Relaxed structures from a DFT study of interstitial C near the interface of SiO2 on 4H-SiC(11-20)

They can include metastable forms and reference structures, such as a clean host or a free molecule. Learned potentials proposed many of the starting structures, and made any amorphous part.

A periodic cell (C81H4O57Si106, charge -1, net moment 1 μB), relaxed in r2SCAN:
248
Lattice="10.6618 0 0 0 10.0772 0 0.455 0.5969 26.1351" pbc="T T T"
C 8.096 2.132 0.531
Si 2.8 0.165 0.619
C 2.822 2.09 0.583
C 6.409 9.537 0.622
Si 8.109 0.232 0.732
Si 4.567 5.204 0.721
C 4.543 7.091 0.657
Si 6.333 7.641 0.664
Si 1.016 2.646 0.767
Si 6.324 2.741 0.773
C 0.927 4.543 0.78
C 6.331 4.611 0.82
Si 9.916 5.368 0.8
C 10.053 7.233 0.797
C 1.083 9.525 0.764
Si 1.175 7.682 0.905
Si 9.016 2.745 2.142
Si 0.122 0.186 2.229
Si 5.441 0.161 2.164
Si 3.691 2.682 2.184
C 3.68 4.565 2.24
C 7.264 7.123 2.224
C 3.669 9.63 2.195
C 9.008 9.675 2.243
C 0.114 2.07 2.261
C 5.456 2.051 2.26
C 9.022 4.633 2.277
Si 1.907 5.175 2.289
Si 7.245 5.24 2.311
Si 3.718 7.727 2.251
Si 9.04 7.787 2.26
C 1.984 7.044 2.383
Si 2.795 0.181 3.744
C 2.788 2.073 3.739
C 8.127 2.103 3.724
C 6.351 9.631 3.727
Si 8.12 0.211 3.769
Si 1.007 2.694 3.793
Si 6.346 2.697 3.784
C 1.011 4.575 3.819
C 6.345 4.587 3.813
Si 4.574 5.214 3.78
Si 9.905 5.228 3.812
C 4.608 7.113 3.776
C 9.91 7.128 3.801
Si 1.03 7.734 3.83
Si 6.373 7.748 3.764
C 1.023 9.623 3.765
Si 0.128 0.179 5.309
Si 5.46 0.183 5.286
C 0.122 2.072 5.324
C 5.457 2.075 5.315
Si 3.68 2.697 5.29
Si 9.011 2.708 5.294
C 3.684 4.587 5.314
C 9.013 4.594 5.334
Si 1.91 5.218 5.338
Si 7.238 5.223 5.335
C 1.919 7.112 5.349
C 7.249 7.119 5.31
Si 3.695 7.739 5.306
Si 9.02 7.75 5.326
C 3.684 9.627 5.29
C 9.009 9.639 5.305
Si 2.795 0.182 6.834
Si 8.122 0.187 6.84
C 2.79 2.076 6.831
C 8.12 2.081 6.838
Si 4.575 5.221 6.85
C 4.582 7.115 6.837
Si 6.355 7.744 6.842
C 1.017 9.63 6.848
C 6.347 9.631 6.829
Si 1.013 2.701 6.86
Si 6.343 2.701 6.853
C 1.02 4.589 6.869
C 6.349 4.59 6.865
Si 9.908 5.224 6.861
C 9.91 7.12 6.858
Si 1.024 7.743 6.865
C 5.453 2.077 8.391
C 10.783 2.08 8.402
Si 3.676 2.7 8.372
Si 9.009 2.705 8.381
C 3.686 4.588 8.386
C 9.018 4.593 8.39
Si 1.912 5.222 8.399
Si 7.243 5.224 8.393
C 1.916 7.117 8.393
C 7.247 7.118 8.376
Si 3.692 7.741 8.37
Si 9.02 7.745 8.387
C 3.681 9.628 8.372
C 9.01 9.634 8.381
Si 5.455 10.258 8.372
Si 10.787 10.265 8.388
C 2.782 2.072 9.9
C 8.115 2.081 9.921
Si 1.009 2.704 9.944
Si 6.339 2.702 9.934
C 1.025 4.591 9.938
C 6.358 4.59 9.931
Si 4.582 5.218 9.919
Si 9.913 5.225 9.918
C 4.588 7.111 9.892
C 9.92 7.119 9.917
Si 1.03 7.745 9.923
Si 6.362 7.744 9.906
C 1.01 9.636 9.926
C 6.343 9.633 9.913
Si 2.788 10.255 9.908
Si 8.12 10.262 9.916
Si 3.664 2.695 11.429
C 1.925 7.118 11.448
C 7.278 7.119 11.434
Si 3.7 7.728 11.416
C 3.675 9.618 11.447
C 5.44 2.082 11.478
C 10.768 2.095 11.506
Si 8.999 2.708 11.457
C 3.693 4.577 11.455
C 9.031 4.595 11.451
Si 1.927 5.225 11.471
Si 7.255 5.223 11.458
Si 9.046 7.753 11.453
C 9.004 9.638 11.451
Si 5.439 10.267 11.451
Si 10.778 10.274 11.468
C 2.731 2.051 12.909
C 4.651 7.05 12.882
Si 6.384 7.754 12.944
C 8.08 2.064 12.989
Si 6.326 2.703 13.033
C 1.077 4.636 13.042
C 6.375 4.585 13.014
Si 4.595 5.174 12.997
Si 9.947 5.248 12.963
C 9.948 7.131 12.997
Si 1.068 7.761 12.995
C 0.995 9.637 13.003
C 6.307 9.644 12.981
Si 2.763 10.249 12.978
Si 8.083 10.243 12.984
Si 1.013 2.74 13.056
Si 3.563 2.608 14.433
Si 8.971 2.75 14.432
Si 3.852 7.696 14.371
C 9.033 4.631 14.471
Si 7.28 5.315 14.493
C 2.074 7.22 14.497
C 7.255 7.175 14.496
Si 9.014 7.722 14.522
C 3.721 9.538 14.46
C 8.985 9.577 14.468
Si 10.699 10.227 14.514
C 5.351 2.052 14.559
C 10.716 2.051 14.582
C 3.721 4.512 14.583
Si 1.991 5.344 14.586
Si 5.445 10.235 14.568
H 8.494 9.953 15.374
H 2.864 2.098 15.627
O 4.74 7.269 15.709
O 0.956 5.077 15.812
O 9.696 6.948 15.848
O 3.059 9.495 15.784
O 6.187 9.475 15.829
O 5.464 2.704 15.875
O 6.426 5.019 15.856
Si 10.013 5.34 15.905
Si 1.797 8.406 15.934
O 0.564 9.458 15.858
O 8.441 2.367 15.954
O 0.33 2.458 15.986
Si 4.979 4.296 15.988
Si 6.272 7.826 15.961
Si 9.674 2.84 16.93
O 9.591 4.459 17.208
O 1.758 7.535 17.274
O 4.337 4.612 17.422
O 6.873 7.473 17.424
O 9.674 2.111 18.327
Si 1.745 7.8 18.874
Si 7.131 8.145 18.892
O 8.581 8.868 18.87
Si 4.522 4.26 18.982
O 0.64 8.982 19.029
O 5.833 9.094 19.137
O 3.325 8.009 19.195
O 4.058 2.753 19.253
O 6.083 4.367 19.366
O 3.626 10.406 19.647
O 1.378 6.472 19.735
Si 9.889 9.182 19.827
Si 9.274 2.101 19.889
O 3.654 5.238 19.892
Si 4.383 9.023 19.856
O 7.724 2.468 20.111
O 7.179 7.12 20.133
Si 3.291 1.753 20.24
O 1.714 2.082 20.231
O 9.629 0.623 20.352
Si 6.86 3.721 20.634
O 10.111 3.166 20.761
Si 2.392 5.73 20.772
Si 0.951 3.012 21.311
O 7.739 4.89 21.299
O 1.617 4.474 21.42
O 4.596 8.646 21.41
C 10.199 8.43 21.474
Si 7.162 6.372 21.568
O 0.767 8.276 21.748
O 3.722 1.812 21.794
O 5.818 3.265 21.76
O 3.024 6.587 21.991
O 5.645 6.354 22.146
Si 4.39 7.36 22.371
Si 5.005 2.223 22.665
O 8.09 7.03 22.702
O 1.012 2.317 22.784
Si 9.027 8.345 22.889
O 5.905 0.937 22.985
O 7.991 9.568 23.182
Si 7.191 0.669 23.931
O 8.077 2.037 23.936
O 4.39 7.876 23.904
O 4.537 2.91 24.039
O 10.041 3.785 24.06
O 10.032 8.148 24.148
Si 0.859 3.143 24.163
O 2.226 4.03 24.343
O 7.594 4.575 24.44
Si 8.643 3.313 24.753
Si 3.639 3.676 25.123
Si 3.949 8.35 25.372
O 6.469 10.503 25.393
O 4.317 5.104 25.534
Si 7.764 5.807 25.512
O 7.431 7.426 25.47
Si 10.285 8.975 25.476
O 0.962 9.943 25.542
O 3.862 9.991 25.477
O 0.763 2.456 25.634
O 9.158 10.14 25.557
H 6.011 2.903 25.742
O 9.371 5.664 25.701
O 2.466 7.743 25.722
H 1.903 5.54 26.043

A periodic cell (C81H4O57Si106, charge +2, net moment 2 μB), relaxed in r2SCAN:
248
Lattice="10.6618 0 0 0 10.0772 0 0.455 0.5969 26.1351" pbc="T T T"
C 8.092 2.132 0.525
Si 2.799 0.172 0.622
C 2.814 2.094 0.585
C 6.405 9.534 0.63
Si 8.103 0.235 0.733
Si 4.558 5.204 0.723
C 4.545 7.092 0.657
Si 6.334 7.635 0.659
Si 1.01 2.647 0.775
Si 6.317 2.739 0.774
C 0.925 4.543 0.784
C 6.324 4.61 0.824
Si 9.914 5.361 0.805
C 10.054 7.229 0.797
C 1.085 9.526 0.773
Si 1.182 7.679 0.908
Si 9.013 2.742 2.145
Si 0.12 0.185 2.237
Si 5.436 0.162 2.174
Si 3.688 2.681 2.187
C 3.677 4.563 2.242
C 7.263 7.118 2.218
C 3.666 9.628 2.197
C 9.006 9.671 2.237
C 5.452 2.048 2.259
C 0.11 2.066 2.266
C 9.017 4.629 2.279
Si 1.905 5.172 2.294
Si 7.241 5.234 2.316
Si 3.717 7.725 2.255
Si 9.037 7.783 2.266
C 1.985 7.04 2.384
C 2.785 2.068 3.741
C 8.124 2.097 3.725
C 6.35 9.625 3.729
Si 2.793 0.177 3.751
Si 8.119 0.206 3.767
Si 1.005 2.69 3.797
Si 6.343 2.692 3.785
C 1.009 4.57 3.823
C 6.34 4.581 3.817
Si 4.57 5.209 3.783
Si 9.903 5.222 3.815
C 4.607 7.108 3.777
C 9.909 7.122 3.802
Si 1.031 7.728 3.832
Si 6.371 7.742 3.767
C 1.02 9.617 3.771
Si 0.126 0.176 5.313
Si 5.456 0.174 5.287
C 0.12 2.065 5.328
C 5.455 2.066 5.317
Si 3.677 2.691 5.291
Si 9.01 2.701 5.294
C 3.68 4.58 5.318
C 9.01 4.586 5.337
Si 1.907 5.211 5.339
Si 7.236 5.216 5.336
C 7.248 7.111 5.31
Si 3.694 7.731 5.309
Si 9.017 7.742 5.327
C 3.682 9.619 5.293
C 9.007 9.632 5.305
C 1.918 7.105 5.352
Si 2.792 0.172 6.834
Si 8.12 0.178 6.842
C 2.788 2.066 6.833
C 8.118 2.071 6.841
Si 4.573 5.212 6.85
C 4.581 7.105 6.841
Si 6.353 7.733 6.841
C 6.346 9.62 6.834
Si 1.011 2.692 6.86
Si 6.343 2.692 6.851
C 1.016 4.579 6.874
C 6.346 4.58 6.868
Si 9.905 5.216 6.862
C 9.91 7.111 6.86
Si 1.024 7.733 6.869
C 1.015 9.62 6.853
C 5.451 2.064 8.394
C 10.78 2.068 8.407
Si 3.674 2.689 8.368
Si 9.008 2.694 8.38
C 3.684 4.576 8.39
C 9.015 4.58 8.396
Si 1.911 5.212 8.399
Si 7.242 5.213 8.389
C 1.916 7.106 8.399
C 7.247 7.106 8.378
Si 3.69 7.728 8.37
Si 9.02 7.733 8.388
C 3.68 9.616 8.376
C 9.009 9.621 8.383
Si 5.454 10.247 8.374
Si 10.785 10.252 8.39
C 2.779 2.058 9.901
C 8.113 2.064 9.928
Si 1.006 2.693 9.943
Si 6.341 2.691 9.923
C 1.024 4.577 9.944
C 6.354 4.575 9.934
Si 4.58 5.207 9.916
Si 9.914 5.212 9.918
C 4.589 7.098 9.896
C 9.92 7.105 9.922
Si 1.028 7.731 9.925
Si 6.363 7.727 9.906
C 1.009 9.623 9.934
C 6.344 9.616 9.918
Si 2.786 10.243 9.91
Si 8.12 10.247 9.916
Si 3.659 2.683 11.418
C 7.281 7.1 11.436
Si 3.7 7.712 11.416
Si 5.44 10.244 11.448
C 5.434 2.061 11.478
C 10.767 2.079 11.518
Si 8.997 2.694 11.455
C 3.692 4.562 11.458
C 9.031 4.577 11.46
Si 1.925 5.212 11.469
Si 7.258 5.207 11.452
C 1.927 7.103 11.453
Si 9.051 7.733 11.456
C 3.676 9.602 11.452
C 9.006 9.62 11.456
Si 10.78 10.257 11.474
C 2.735 2.033 12.911
C 4.653 7.035 12.889
Si 6.39 7.729 12.941
C 8.071 2.038 13.008
Si 6.327 2.691 12.996
C 1.08 4.62 13.049
C 6.373 4.56 13.019
Si 4.597 5.16 12.989
Si 9.949 5.23 12.97
C 9.953 7.112 13.006
Si 1.071 7.744 12.993
C 0.999 9.62 13.015
C 6.31 9.621 12.985
Si 2.765 10.232 12.977
Si 8.09 10.218 12.988
Si 1.008 2.727 13.061
Si 3.538 2.612 14.426
Si 8.971 2.728 14.448
Si 3.867 7.67 14.382
C 9.04 4.606 14.483
Si 7.294 5.288 14.491
C 7.262 7.146 14.492
C 2.084 7.21 14.503
Si 9.023 7.696 14.53
C 3.72 9.533 14.48
C 8.987 9.553 14.476
Si 10.7 10.208 14.522
C 5.352 2.02 14.608
C 10.72 2.029 14.594
C 3.725 4.498 14.584
Si 1.986 5.329 14.589
Si 5.481 10.194 14.577
H 8.495 9.933 15.38
H 2.879 2.087 15.639
O 4.75 7.244 15.726
O 5.502 2.681 15.849
O 0.964 5.063 15.825
O 6.203 9.44 15.844
O 3.057 9.49 15.782
O 6.44 4.978 15.858
Si 10.016 5.313 15.921
O 9.696 6.923 15.864
Si 6.29 7.79 15.95
Si 1.793 8.393 15.926
O 0.561 9.444 15.879
O 8.445 2.339 15.972
O 0.335 2.428 16
Si 4.976 4.302 15.977
Si 9.679 2.807 16.945
O 9.608 4.424 17.23
O 1.744 7.519 17.275
O 4.342 4.583 17.414
O 6.92 7.436 17.404
O 9.659 2.051 18.344
Si 1.846 7.777 18.854
Si 7.157 8.068 18.872
O 8.661 8.739 18.913
Si 4.544 4.256 18.977
O 3.409 8.052 19.118
O 0.726 8.963 19.113
O 5.934 9.087 19.148
O 3.917 2.826 19.291
O 6.117 4.242 19.325
O 3.756 10.435 19.631
Si 9.94 9.245 19.726
O 1.462 6.544 19.836
Si 4.467 9.032 19.838
Si 9.295 2.101 19.912
O 3.79 5.35 19.871
O 7.177 7.014 20.078
O 7.744 2.384 20.188
Si 3.277 1.728 20.256
O 1.675 1.924 20.266
O 9.668 0.592 20.391
Si 6.85 3.645 20.641
O 10.152 3.161 20.755
Si 2.507 5.701 20.781
Si 0.992 2.961 21.308
O 1.746 4.391 21.318
O 7.734 4.82 21.3
O 4.623 8.613 21.386
Si 7.184 6.309 21.527
C 10.274 8.559 21.563
O 5.763 3.248 21.738
O 3.681 1.786 21.814
O 0.741 8.447 21.867
O 3.073 6.564 22.031
O 5.73 6.389 22.215
Si 4.439 7.363 22.4
O 8.265 7.01 22.52
Si 4.962 2.221 22.677
O 1.013 2.315 22.796
O 5.875 0.94 22.986
Si 8.92 8.358 23.03
O 7.928 9.578 23.166
O 8.066 2.042 23.925
O 4.407 7.914 23.907
Si 7.142 0.713 23.955
O 4.522 2.922 24.043
O 10.033 3.785 24.044
O 10.043 8.183 24.143
Si 0.852 3.151 24.175
O 2.215 4.043 24.337
O 7.594 4.587 24.43
Si 8.639 3.321 24.755
Si 3.624 3.688 25.132
O 7.435 7.425 25.435
Si 3.952 8.364 25.385
O 6.451 10.498 25.403
O 4.31 5.115 25.531
Si 7.758 5.797 25.528
Si 10.285 8.995 25.521
O 0.949 9.964 25.55
O 3.86 10.003 25.478
O 9.13 10.129 25.542
O 0.751 2.464 25.639
H 6.007 2.907 25.738
O 9.37 5.668 25.698
O 2.463 7.755 25.709
H 1.902 5.541 26.048

A periodic cell (C81H4O57Si106, charge -2, net moment 2 μB), relaxed in r2SCAN:
248
Lattice="10.6618 0 0 0 10.0772 0 0.455 0.5969 26.1351" pbc="T T T"
C 8.101 2.127 0.532
Si 2.802 0.159 0.621
C 2.826 2.084 0.585
C 6.412 9.535 0.615
Si 8.114 0.226 0.73
Si 4.572 5.199 0.722
C 4.544 7.085 0.659
Si 6.334 7.639 0.668
Si 1.022 2.642 0.768
Si 6.328 2.737 0.774
C 0.93 4.539 0.779
C 6.336 4.607 0.819
Si 9.919 5.366 0.799
C 10.054 7.23 0.794
C 1.084 9.521 0.761
Si 1.175 7.678 0.906
Si 9.019 2.742 2.142
Si 0.126 0.182 2.227
Si 5.444 0.154 2.16
Si 3.694 2.678 2.187
C 3.682 4.561 2.24
C 7.267 7.12 2.225
C 3.672 9.626 2.194
C 9.01 9.672 2.244
C 5.459 2.047 2.26
C 0.118 2.066 2.26
C 9.026 4.63 2.277
Si 1.91 5.172 2.29
Si 7.248 5.237 2.31
Si 3.722 7.725 2.253
Si 9.042 7.784 2.259
C 1.985 7.041 2.385
Si 2.796 0.178 3.742
C 2.791 2.07 3.741
C 8.131 2.101 3.723
C 6.353 9.629 3.725
Si 8.121 0.209 3.771
Si 1.01 2.691 3.793
Si 6.349 2.695 3.785
C 1.014 4.572 3.819
C 6.348 4.585 3.813
Si 4.577 5.212 3.781
Si 9.908 5.226 3.812
C 4.609 7.11 3.777
C 9.911 7.125 3.8
Si 1.031 7.733 3.833
Si 6.374 7.747 3.763
C 1.025 9.621 3.762
Si 0.131 0.173 5.308
Si 5.465 0.182 5.286
C 0.124 2.069 5.325
C 5.46 2.074 5.315
Si 3.683 2.696 5.29
Si 9.013 2.707 5.295
C 3.688 4.585 5.314
C 9.016 4.592 5.334
Si 1.913 5.218 5.338
Si 7.24 5.223 5.335
C 1.922 7.11 5.349
C 7.25 7.119 5.31
Si 3.697 7.738 5.306
Si 9.024 7.75 5.326
C 3.687 9.626 5.29
C 9.012 9.638 5.304
Si 2.797 0.182 6.836
Si 8.123 0.186 6.837
C 2.792 2.076 6.831
C 8.121 2.08 6.838
Si 4.578 5.222 6.85
C 4.583 7.114 6.837
Si 6.356 7.746 6.843
C 1.02 9.63 6.848
C 6.35 9.63 6.827
Si 1.015 2.701 6.86
Si 6.345 2.701 6.853
C 1.024 4.589 6.868
C 6.351 4.589 6.866
Si 9.911 5.224 6.86
C 9.911 7.119 6.859
Si 1.024 7.744 6.862
C 5.455 2.076 8.392
C 10.784 2.081 8.402
Si 3.678 2.7 8.372
Si 9.011 2.706 8.38
C 3.689 4.588 8.387
C 9.022 4.593 8.389
Si 1.915 5.223 8.397
Si 7.247 5.226 8.394
C 1.918 7.118 8.393
C 7.249 7.118 8.376
Si 3.695 7.744 8.37
Si 9.021 7.747 8.386
C 3.684 9.629 8.372
C 9.013 9.635 8.381
Si 5.457 10.255 8.37
Si 10.791 10.266 8.388
C 2.784 2.073 9.902
C 8.116 2.082 9.921
Si 1.011 2.706 9.943
Si 6.341 2.704 9.933
C 1.028 4.592 9.938
C 6.362 4.592 9.93
Si 4.585 5.22 9.918
Si 9.915 5.228 9.916
C 4.59 7.112 9.892
C 9.921 7.121 9.917
Si 1.032 7.748 9.923
Si 6.363 7.747 9.903
C 1.013 9.637 9.925
C 6.345 9.635 9.914
Si 2.79 10.255 9.905
Si 8.123 10.264 9.915
Si 3.666 2.698 11.428
C 1.927 7.121 11.449
C 7.279 7.122 11.434
Si 3.701 7.731 11.414
C 3.678 9.62 11.449
C 5.441 2.085 11.478
C 10.769 2.097 11.506
Si 9 2.71 11.456
C 3.696 4.58 11.455
C 9.034 4.597 11.451
Si 1.929 5.229 11.47
Si 7.257 5.226 11.456
Si 9.048 7.757 11.452
C 9.006 9.641 11.451
Si 5.442 10.27 11.452
Si 10.779 10.274 11.464
C 2.732 2.054 12.909
C 4.653 7.054 12.882
Si 6.388 7.757 12.944
C 8.08 2.066 12.989
Si 6.327 2.706 13.033
C 1.08 4.64 13.042
C 6.377 4.589 13.015
Si 4.596 5.178 12.996
Si 9.948 5.252 12.962
C 9.949 7.134 12.998
Si 1.07 7.765 12.994
C 0.998 9.641 13.001
C 6.311 9.646 12.981
Si 8.086 10.244 12.982
Si 2.766 10.252 12.978
Si 1.014 2.744 13.054
Si 3.564 2.613 14.432
Si 8.973 2.754 14.43
Si 3.853 7.701 14.37
C 9.034 4.636 14.47
Si 7.28 5.319 14.494
C 2.076 7.226 14.5
C 7.256 7.178 14.499
Si 9.014 7.727 14.521
C 3.723 9.543 14.461
C 8.989 9.581 14.469
Si 10.703 10.231 14.511
C 5.352 2.055 14.557
C 10.717 2.055 14.579
C 3.723 4.516 14.585
Si 1.993 5.349 14.585
Si 5.447 10.238 14.565
H 8.501 9.957 15.375
H 2.866 2.103 15.627
O 4.741 7.273 15.709
O 0.958 5.082 15.811
O 9.698 6.953 15.847
O 3.067 9.499 15.788
O 6.187 9.48 15.828
O 5.464 2.706 15.876
O 6.426 5.02 15.857
Si 10.015 5.346 15.903
Si 1.802 8.412 15.942
O 0.571 9.467 15.855
O 8.443 2.372 15.953
O 0.332 2.464 15.983
Si 4.978 4.297 15.992
Si 6.272 7.831 15.966
Si 9.677 2.846 16.928
O 9.591 4.465 17.204
O 1.763 7.549 17.282
O 4.335 4.606 17.428
O 6.862 7.48 17.432
O 9.682 2.121 18.325
Si 1.701 7.795 18.893
Si 7.106 8.16 18.904
O 8.537 8.906 18.885
Si 4.513 4.25 18.992
O 0.591 8.972 19.006
O 5.786 9.088 19.13
O 4.102 2.721 19.244
O 3.283 7.992 19.236
O 6.07 4.395 19.383
O 1.355 6.421 19.686
O 3.579 10.394 19.662
Si 9.27 2.1 19.885
O 3.608 5.183 19.906
Si 4.346 9.015 19.87
Si 9.861 9.165 19.862
O 7.721 2.493 20.088
O 7.151 7.138 20.148
Si 3.297 1.758 20.242
O 1.733 2.137 20.227
O 9.622 0.629 20.35
Si 6.865 3.74 20.636
O 10.102 3.165 20.764
Si 2.353 5.733 20.773
Si 0.941 3.027 21.318
O 7.743 4.908 21.299
C 10.178 8.342 21.434
O 4.59 8.647 21.423
O 1.572 4.499 21.46
Si 7.155 6.387 21.583
O 0.796 8.181 21.674
O 3.739 1.813 21.792
O 5.837 3.266 21.769
O 3.019 6.581 21.979
O 5.628 6.339 22.14
Si 4.38 7.35 22.369
Si 5.024 2.217 22.666
O 8.04 7.044 22.748
O 1.014 2.312 22.783
Si 9.059 8.323 22.85
O 5.925 0.931 22.978
O 8.027 9.566 23.169
Si 7.218 0.652 23.918
O 8.089 2.033 23.935
O 4.384 7.861 23.906
O 4.548 2.898 24.042
O 10.049 3.783 24.065
O 10.042 8.136 24.139
Si 0.865 3.137 24.163
O 2.236 4.019 24.343
O 7.599 4.568 24.442
Si 8.649 3.309 24.754
Si 3.649 3.666 25.125
Si 3.95 8.342 25.373
O 6.482 10.494 25.381
O 4.324 5.096 25.535
Si 7.768 5.806 25.508
O 7.434 7.423 25.478
Si 10.289 8.965 25.462
O 0.968 9.934 25.537
O 3.865 9.983 25.478
O 0.769 2.451 25.634
O 9.166 10.136 25.557
H 6.016 2.896 25.744
O 9.374 5.659 25.701
O 2.468 7.736 25.726
H 1.907 5.535 26.042

A periodic cell (C81H4O57Si106, charge +2), relaxed in r2SCAN:
248
Lattice="10.6618 0 0 0 10.0772 0 0.455 0.5969 26.1351" pbc="T T T"
C 8.088 2.169 0.524
Si 2.814 0.218 0.598
C 2.83 2.148 0.556
C 4.566 7.149 0.617
Si 4.562 5.265 0.729
Si 6.293 7.766 0.739
C 6.386 9.633 0.662
Si 8.107 0.285 0.767
Si 1.018 2.684 0.755
Si 6.316 2.791 0.773
C 0.933 4.581 0.776
C 6.336 4.686 0.798
Si 9.928 5.401 0.8
C 10.067 7.273 0.77
C 1.098 9.566 0.753
Si 1.196 7.717 0.888
Si 9.02 2.778 2.148
Si 0.131 0.219 2.232
Si 5.435 0.215 2.225
C 0.118 2.1 2.245
Si 3.691 2.722 2.181
C 3.689 4.607 2.237
C 7.278 7.168 2.19
C 3.671 9.673 2.186
C 9.015 9.707 2.248
C 5.459 2.098 2.256
C 9.021 4.67 2.266
Si 1.912 5.205 2.293
Si 7.251 5.277 2.309
Si 3.721 7.774 2.255
Si 9.066 7.826 2.258
C 1.996 7.077 2.364
C 2.79 2.098 3.728
C 8.131 2.126 3.719
C 6.356 9.656 3.746
Si 2.793 0.207 3.752
Si 8.129 0.234 3.785
Si 1.008 2.715 3.794
Si 6.351 2.725 3.793
C 1.014 4.597 3.813
C 6.348 4.616 3.803
Si 4.574 5.237 3.79
Si 9.909 5.247 3.818
C 4.614 7.139 3.765
C 9.915 7.148 3.791
Si 1.039 7.754 3.829
Si 6.372 7.777 3.781
C 1.025 9.643 3.763
Si 0.13 0.191 5.318
Si 5.458 0.194 5.307
C 0.125 2.081 5.319
C 5.459 2.087 5.312
Si 3.679 2.708 5.295
Si 9.014 2.717 5.303
C 3.683 4.598 5.313
C 9.015 4.602 5.332
Si 1.908 5.224 5.346
Si 7.241 5.231 5.342
C 1.919 7.12 5.346
C 7.253 7.127 5.302
Si 3.694 7.75 5.314
Si 9.024 7.758 5.332
C 3.683 9.638 5.288
C 9.011 9.647 5.31
Si 2.79 0.178 6.842
C 2.789 2.071 6.827
C 8.12 2.076 6.838
C 4.579 7.11 6.837
Si 6.352 7.738 6.849
C 6.345 9.626 6.838
Si 8.121 0.182 6.855
Si 1.012 2.695 6.867
Si 6.343 2.697 6.863
C 1.016 4.583 6.871
C 6.347 4.586 6.863
Si 4.572 5.215 6.859
Si 9.905 5.218 6.874
C 9.908 7.114 6.86
Si 1.022 7.736 6.877
C 1.014 9.624 6.851
C 5.45 2.059 8.393
C 10.78 2.06 8.405
Si 3.672 2.681 8.377
Si 9.005 2.685 8.394
C 3.681 4.569 8.387
C 9.012 4.573 8.399
Si 1.906 5.201 8.412
Si 7.238 5.204 8.402
C 1.909 7.097 8.403
C 7.241 7.098 8.377
Si 3.685 7.721 8.379
Si 9.015 7.724 8.4
C 3.675 9.608 8.375
C 9.005 9.613 8.387
Si 5.45 10.242 8.386
Si 10.781 10.243 8.397
C 2.776 2.039 9.901
C 8.109 2.045 9.93
Si 6.333 2.669 9.944
C 1.016 4.556 9.949
C 6.348 4.557 9.935
Si 4.572 5.186 9.926
Si 9.905 5.188 9.938
C 4.578 7.079 9.897
C 9.909 7.083 9.933
Si 1.018 7.71 9.941
Si 6.352 7.71 9.915
C 1 9.601 9.935
C 6.333 9.599 9.922
Si 2.778 10.225 9.919
Si 8.11 10.226 9.928
Si 1.003 2.67 9.955
Si 3.655 2.649 11.434
C 7.263 7.072 11.44
Si 3.686 7.683 11.426
C 5.431 2.035 11.486
C 10.758 2.045 11.518
Si 8.989 2.656 11.472
C 3.68 4.53 11.455
C 9.018 4.543 11.474
Si 1.914 5.176 11.486
Si 7.242 5.175 11.469
C 1.912 7.069 11.469
Si 9.033 7.698 11.474
C 3.661 9.572 11.455
C 8.992 9.584 11.464
Si 5.426 10.221 11.46
Si 10.766 10.222 11.479
C 2.721 1.989 12.912
C 4.627 6.997 12.895
Si 6.363 7.697 12.945
C 8.067 1.992 13.006
Si 6.312 2.644 13.047
C 6.362 4.526 13.021
Si 4.578 5.12 12.993
Si 9.932 5.173 12.997
C 9.932 7.054 13.03
Si 1.049 7.689 13.021
C 0.981 9.564 13.012
C 6.282 9.587 12.995
Si 2.746 10.189 12.988
Si 8.062 10.17 12.996
Si 1.009 2.677 13.065
C 1.061 4.573 13.065
Si 3.547 2.549 14.435
Si 3.821 7.631 14.386
Si 8.956 2.65 14.451
C 9.013 4.523 14.523
Si 7.266 5.238 14.499
C 7.243 7.095 14.486
C 3.693 9.474 14.482
C 8.963 9.484 14.482
Si 10.672 10.141 14.499
C 5.333 1.996 14.582
C 10.706 1.953 14.582
C 3.701 4.452 14.562
Si 1.965 5.266 14.615
C 2.041 7.149 14.556
Si 9.002 7.622 14.559
Si 5.423 10.175 14.586
H 8.468 9.869 15.38
H 2.843 2.05 15.631
O 4.717 7.199 15.718
O 3.024 9.441 15.808
O 6.172 9.397 15.835
O 5.429 2.665 15.9
Si 4.953 4.265 15.95
O 0.94 4.956 15.857
O 6.42 4.955 15.868
O 9.653 6.803 15.907
Si 6.253 7.745 15.919
O 0.519 9.411 15.88
O 8.45 2.191 15.99
O 0.363 2.256 16.03
Si 9.993 5.189 15.969
Si 1.76 8.363 15.963
Si 9.704 2.61 16.928
O 9.645 4.202 17.293
O 4.258 4.722 17.32
O 6.878 7.385 17.381
O 1.617 7.624 17.399
O 9.647 1.681 18.373
O 8.254 9.351 18.412
Si 7.035 8.275 18.713
Si 4.363 4.649 18.903
Si 1.477 8.123 18.92
O 5.598 8.932 18.985
O 10.908 9.22 18.978
Si 9.552 10.025 19.03
O 2.89 8.766 19.291
O 3.771 3.26 19.381
O 5.908 4.721 19.368
O 3.495 5.815 19.596
O 4.159 0.814 19.695
O 7.663 2.802 19.841
Si 4.292 9.309 19.837
Si 9.126 2.22 19.975
O 1.197 6.94 20
O 7.49 7.493 20.05
O 1.696 2.03 20.229
Si 3.322 2.03 20.267
O 9.231 0.671 20.457
Si 6.778 3.996 20.51
O 10.123 3.234 20.662
Si 2.324 5.988 20.706
O 7.749 5.119 21.111
Si 0.986 3.109 21.22
O 1.65 4.584 21.153
Si 7.255 6.625 21.392
O 4.457 8.851 21.376
O 5.893 3.399 21.696
O 3.641 2.162 21.844
O 5.723 6.655 21.926
O 1.004 9.571 21.923
O 3.045 6.681 21.99
Si 4.401 7.529 22.306
O 8.227 7.123 22.579
O 1.008 2.488 22.712
Si 4.99 2.473 22.651
C 1.805 9.403 22.697
O 5.778 1.122 23.013
O 7.545 9.476 23.47
Si 8.331 8.136 23.788
O 8.064 2.007 23.923
O 4.468 7.939 23.872
Si 6.979 0.804 24.028
O 4.615 3.19 24.023
O 10.009 3.801 24.038
Si 0.858 3.232 24.141
O 9.902 8.307 24.111
O 2.218 4.124 24.313
O 7.599 4.548 24.411
Si 8.644 3.281 24.751
Si 3.625 3.799 25.126
O 7.526 7.424 25.162
Si 3.951 8.406 25.329
O 3.855 10.039 25.446
O 6.353 0.662 25.529
Si 7.788 5.743 25.489
Si 10.305 9.057 25.492
O 0.962 10.022 25.519
O 0.776 2.516 25.596
O 4.268 5.234 25.55
O 9.124 10.165 25.591
H 5.985 3.031 25.736
O 9.387 5.703 25.68
O 2.476 7.789 25.683
H 1.908 5.591 26.045
